rev-vdW-DF2 on r2SCAN+rVV10 geometries gives the reaction Si-CH3 + HBr → Si-Br + CH4 of one molecule with one Si-CH3 bond in hydrogenated amorphous silicon carbonitride (SiCN:H) with 39% H (modelled as Si36N22C28H54) (mean over 3 typical bonds) (remark: barely checked against measurements; the glass is a bond-switching model; probably about 0.2 eV too low, to judge by coupled cluster on molecules; at some sites a higher saddle may lie on the way) an E(TS) − E(free molecule) − E(empty glass) of 0.95 eV and an energy barrier relative to the most stable pre-reaction complex at the bond of 1.11 eV.
HSE06 + Boltzmann transport with a constant relaxation time gives intermetallic Pt₃Ga in P4/mbm (r²SCAN geometry) (remark: the same calculation in r2SCAN missed its lab check on Hall coefficients for a constant mean free path; the mean Hall coefficient's sign depends on the scattering that is assumed) a 295 K ordinary Hall coeff. (low field, B along a, − for electrons, + for holes) of 1.02 ×10⁻¹⁰ m³/C, an ordinary Hall resistivity per unit field ρH/B at 295 K for weak B along c (negative for electron-like conduction) of 2.31 ×10⁻¹⁰ m³/C and a directional mean of the ordinary Hall coefficient for ωcτ ≪ 1 at 295 K (RH < 0 for electrons) of 1.45 ×10⁻¹⁰ m³/C.
DFT (r2SCAN) gives a Ge dangling bond (backed by three Ge) near the interface of GeO2 on Ge(001) (1.5 Å into the Ge from interface 2, total charge +1, reaction: Ge-H + H on an anion → bare Ge + H2) (remark: one path at one site in one model; the reactants have a lower arrangement; not checked against measurements) a reactant-state energy measured from the separated neutral dangling bond, H₂ in vacuum and a hole at the valence band maximum of germanium of -0.05 eV.
unimolecular rate theory on r2SCAN-D4//PBE0-D3(BJ) gives gaseous SiI3N(CH3)2 (N₂ bath gas at 100 Pa, reactant at 10 Pa) (remark: the same calculation in ωB97M-V missed its lab check on main-group rates) a log10 of the upper-bound overall first-order rate of one-step unimolecular decomposition in s⁻¹ at 100 °C of -19.7, a log10 of the upper-bound overall first-order rate of one-step unimolecular decomposition in s⁻¹ at 200 °C of -11.9, a log10 of the upper-bound overall first-order rate of one-step unimolecular decomposition in s⁻¹ at 300 °C of -6.8, a log10 of the upper-bound overall first-order rate of one-step unimolecular decomposition in s⁻¹ at 400 °C of -3.3 and a temperature at which the maximum estimate of the total one-step unimolecular dissociation rate reaches 0.01 s⁻¹ of 445 °C.